Ta2N2PBr [Pc] / PBE+D3(BJ) / mean density of states in a window of roughly ±0.4 eV centred on E_F 0.382 states/eV per atom
Hf3Mo3C2N4 [#156], (11-20)-plane biaxial strain: +1.5% / revPBE / mean density of states in a window of roughly ±0.4 eV centred on E_F 0.405 states/eV per atom
CdCo5O6 [#156], under an applied pressure of 8 GPa / vdW-DF-C09 / mean density of states in a window of roughly ±0.4 eV centred on E_F 0.997 states/eV per atom / degree of spin polarisation around E_F -57.29 % / maximum spin magnetic moment on a single atom 2.436 μ_B
NbNi9In2 [P4/mmm] / PBE (remark: doubtful) / mean density of states in a window of roughly ±0.4 eV centred on E_F 0.570 states/eV per atom